Computed values

| formula | symmetry | system | method | remark | enthalpy of solution from the pure element [eV] |
|---|---|---|---|---|---|
| Ti3P-type Nb3Si | P42/n | dilute Sr solute | r²SCAN | it replaces Nb; with a chemical potential of 0.0 eV for the replaced atom | 4.00 |
| L10 TiAl | - | dilute Ga solute | r²SCAN | it replaces Al; with a chemical potential of -0.74 eV for the replaced atom | -0.89 |
| Pt2 Si1 | I4/mmm | dilute Cu solute | r²SCAN | it replaces Si; with a chemical potential of -1.88 eV for the replaced atom | -0.08 |
| Co2 Si1 | Pnma | dilute S solute | r²SCAN | it replaces Si; with a chemical potential of -0.96 eV for the replaced atom | 0.29 |
| Ni1 Sc1 Sn1 | P-62m | dilute Nb solute | r²SCAN | it replaces Sc; with a chemical potential of -1.41 eV for the replaced atom | -0.04 |
| eta-AuSn4 | Ccce | dilute Ni solute | r²SCAN | it replaces Au; with a chemical potential of -0.29 eV for the replaced atom | -0.42 |
| Co1 Mn1 P1 | Pnma | dilute In solute | r²SCAN | it replaces P; with a chemical potential of -1.55 eV for the replaced atom | 2.19 |
| rocksalt SnTe | - | dilute Al solute | r²SCAN+rVV10 | it replaces Sn; with a chemical potential of -0.49 eV for the replaced atom | 0.01 |